Simulation summary

amorphous InGaZnO_x (In/Ga/Zn molar ratio 1/4/1), Ga atom (with a share of the trapped electrons; neighbours O at 1.97, 2.01 and 2.04 Å; nearest metal Zn at 2.90 Å; 1.65 Å from the defect) at an O vacancy with one H 3.1 Å away (charge -1; as H on metal; the missing O was bonded to 3 Ga; the metals nearest to the vacant site are Ga at 1.6 Å, Ga at 2.3 Å, Ga at 2.6 Å, Ga at 3.0 Å and Zn at 3.2 Å) | r2SCAN (remark: such values missed their lab check; a learned potential made the glass; it may ionize in a larger cell; metals trap two of the electrons, and in HSE06 such forms are almost never as stable as charge +1; includes a lasting rearrangement of the glass) | ⁷¹Ga quadrupolar coupling constant C_Q -21.6 MHz | asymmetry ηQ of the quadrupole coupling tensor 0.09